We ran SG4 on orthorhombic Cu3Ni3Sb2 (copper nickel antimonide) (space group Fmmm) and found that its volume is 13.2 Å³/atom.
We ran DFT-r2SCAN on a (10-10) slab of YRhZn intermetallic (thickness t ≈ 12 Å (ordered-cell indices), Co substitution at the outermost Rh sites) and found that its work function is 3.02 eV.
When In2AlPAs2 (space group Pm) is calculated with DFT-PBEsol, the onset of strong absorption (10 per μm) is 1.926 eV, the reflectance at 589 nm is 39.31 %, the refractive index at 589 nm is 4.219, the extinction coefficient at 589 nm is 0.754, the refractive index at 193 nm is 1.026 and the extinction coefficient at 193 nm is 2.470.
We ran PBE0-1/3 on an As-on-P substitution (As(P)) (site 1 of 2) in tetragonal Al3P2Sb (space group P-4m2) (sublattice concentration 1/16) and found that its calculated widest gap near the Fermi level is 2.396 eV and its calculated gap between filled and empty levels is 2.396 eV.